compound  symmetry  system  functional  result
Zr2Zn  I4/mmm  (001) surface, outermost layer Zr, subsurface Zn  r2SCAN meta-GGA  outward shift δz of outer Zr atoms with respect to mid-slab -0.15 Å
MoNiP8  P-31c  (0001) surface, outermost layer a half layer of Ni, subsurface P  r2SCAN meta-GGA  outward shift δz of outer Ni atoms with respect to mid-slab -0.36 Å
Mg13Al14  Im-3m  (100) surface, ending in Al over 4 Al  r2SCAN meta-GGA  outward shift δz of outer Al atoms with respect to mid-slab -0.25 Å
NbNiGe  Pnma  (001) surface, outermost layer Ni, subsurface Ge  r2SCAN meta-GGA  outward shift δz of outer Ni atoms with respect to mid-slab -0.20 Å